Calculated properties

Compound	Space group	Functional	Enthalpy of formation [eV atom⁻¹]	measured
Li2Cr2O7	P-31m	r²SCAN	-2.0	-
LiPtZn2	Fm-3m, No. 225	r²SCAN	-0.6	-
CaCo2O4	Pm	r2SCAN+rVV10	-1.9	-
KAsSeS	P1, No. 1	rev-vdW-DF2	-0.7	-
Rb2CdTcBr6	Fm-3m	r²SCAN	-1.2	-
Cs2PbPdBr6	Fm-3m, No. 225	r2SCAN+rVV10	-1.3	-
Na2CrO4	Fd-3m	GGA-PBE	-1.9	Na2CrO4 (Cmcm): formation enthalpy -1342.2 kJ/mol, or -1.9873 eV/atom (298 K)
MoAs2P2	C2/c, No. 15	r²SCAN	-0.2	-
Ca3Tc4Ru2Si6	I4/mmm, No. 139	r²SCAN	-0.6	-
ThPaPt2P2	P-6m2, No. 187	r²SCAN	-1.4	-
Rb10Li4Fe5O20	Cmc21, No. 36	r2SCAN+U	-1.6	-
RbTaO2(SeO4)	Aem2, No. 39	r²SCAN	-1.9	-